Calculated properties

We ran r2SCAN on r2SCAN+rVV10 geometries on a surface Rh atom (bonded to 9 Rh, and to Cl of the adsorbate; 0.1 Å above the adsorbate-free surface's top heavy atom) beside intact adsorbed ZrCl4 on pristine Rh(111) (1.01 nm⁻² coverage) and found that its Bader charge on Rh in the ground state is 0.07 e and its q_Bader(Rh) with the core hole (hole charge included) is -0.05 e.